ωB97M-V//ωB97X-D3(BJ) predicts that the gas-phase oxidative-addition reaction [Ir(acac)(CO)] + NH3 → [IrH(acac)(NH2)(CO)] (acac: acetylacetonate) (remark: this method missed its lab check on activation energies) has an activation enthalpy at 298 K (from separated reactants, singlet path) of -63.8 kJ/mol. PW6B95-D3(BJ)//ωB97X-D3(BJ) predicts that the vapor-phase conversion of RhCl(PF3) into RhH(NH2)Cl(PF3) via NH3 oxidative addition (remark: the same calculation in ωB97M-V missed its lab check on activation energies) has an activation enthalpy at 298 K (from separated reactants, singlet path) of 12.3 kJ/mol.